The (0001) surface plane of MnSb2O6 (manganese(II) antimonate) (P-31m) was studied in r2SCAN (remark: may be polar), where its surface energy equals 1.65 J/m^2. ZrTiCr2Ge2(112) surface (P21/m) was studied in r2SCAN, where its surface energy equals 1.82 J/m^2. Within r2SCAN, Ni4AlAs3(10-12) surface (P-6m2) (treated as non-magnetic) is found to have a surface energy of 1.06 J/m^2. The (10-1) surface plane of Sc2S3 (scandium sesquisulfide) (C2/m) was studied in r²SCAN+rVV10, where its surface energy equals 0.70 J/m^2. Cs2TiS3(201) surface (Cmcm) was studied in r²SCAN+rVV10, where its surface energy equals 0.30 J/m^2. Within r2SCAN, the (100) surface of CsK2P (Fm-3m) (remark: may be polar) is found to have a surface energy of 0.48 J/m^2. Within r2SCAN, MnFeCo2(101) surface (Pmm2) is found to have a surface energy of 2.45 J/m^2. Within r2SCAN, the (001) surface plane of FePd (iron palladium) (I41/amd) is found to have a surface energy of 1.84 J/m^2. Within r2SCAN, Ca3DyAlTi3O12(111) surface (Pc) is found to have a surface energy of 1.44 J/m^2. Within r2SCAN, Li23Mg6V3N16(111) surface (I-43m) is found to have a surface energy of 0.66 J/m^2. Within r2SCAN, VCrAl(10-12) surface (P3m1) is found to have a surface energy of 2.28 J/m^2. The (310) surface of LaCuO3 (Pm-3m) was studied in r2SCAN (remark: perhaps lowered by a distortion), where its surface energy equals 1.41 J/m^2. Within r2SCAN, the (100) surface of HfPtAl (F-43m) is found to have a surface energy of 1.76 J/m^2. NbVS6(101) surface (Pm) was studied in r²SCAN+rVV10 (remark: may be polar), where its surface energy equals 0.34 J/m^2. Within PBEsol, CrTi2N3(001) surface (Immm) is found to have a surface energy of 1.32 J/m^2. The (20-1) surface of As4Te4 (P21/c) was studied in r²SCAN+rVV10, where its surface energy equals 0.22 J/m^2. Rb3Cu2O5(010) surface (Cmcm) was studied in r²SCAN+U, where its surface energy equals 0.14 J/m^2. BiCd2Cl7(20-1) surface (P21) was studied in r²SCAN+rVV10, where its surface energy equals 0.20 J/m^2. Zr3NbFe8(112) surface (P-4m2) was studied in r²SCAN+rVV10, where its surface energy equals 2.81 J/m^2. ZrNiAs2(112) surface (I-42d) (treated as non-magnetic) was studied in r2SCAN, where its surface energy equals 0.03 J/m^2. Within r2SCAN, Ba6Ni3O10(001) surface (Immm) is found to have a surface energy of 0.44 J/m^2. hexagonal barium titanium trisulfide(10-10) surface (P63cm) was studied in r2SCAN, where its surface energy equals 0.37 J/m^2. Within r2SCAN, Ti3W5Ru2(105) surface (P4/mmm) is found to have a surface energy of 3.09 J/m^2. Within r2SCAN, the (010) surface of V8MoGe (P2/m) is found to have a surface energy of 2.44 J/m^2. The (100) surface of Mn6GeSi (P4/mmm) was studied in r2SCAN, where its surface energy equals 1.88 J/m^2. Within r2SCAN, MgB6H5(031) surface (Imma) is found to have a surface energy of 0.38 J/m^2. Within r²SCAN+rVV10, In2BiSb(101) surface (P2/m) is found to have a surface energy of 0.44 J/m^2. CsAgI2(10-1) surface (C2/c) was studied in r2SCAN (remark: perhaps lowered by a distortion), where its surface energy equals 0.13 J/m^2. Within r2SCAN, PtIn3(101) surface (Immm) is found to have a surface energy of 0.80 J/m^2. Within r2SCAN, the (0001) surface of Co2BeB (P-6m2) is found to have a surface energy of 2.29 J/m^2. Y3SiH4(101) surface (P4/mmm) was studied in r2SCAN, where its surface energy equals 0.98 J/m^2. Within r2SCAN, the (110) surface of ZrTiO4 (C2/m) is found to have a surface energy of 0.78 J/m^2.